Computed values

According to HSE06, interstitial H near the interface of SiO2 on 4H-SiC(11-20) (6.8 Å into the 4H-SiC from interface 1, bonded to 1 C + 1 Si at charge +1, bonded to 4 Si at charge -1) (remark: one site in one model; a metastable level; this method missed its lab check) has a +1/0 trap level above the valence band edge of 4H-SiC of 2.40 eV, a +1/0 defect level measured down from the conduction-band bottom of 4H-SiC of 0.73 eV, a thermodynamic charge-state transition energy (+1/0) measured from the valence band top of amorphous SiO2 of 4.78 eV and a (+1/0) charge transition level below the CBM of amorphous SiO2 of 2.69 eV.